Calculated properties

When TiWO5 [#38] is calculated with MACE-MPA-0 (machine-learned potential), the wavenumber of the lowest-lying optical phonon at the Brillouin zone centre (negative if imaginary) is -364.2 1/cm.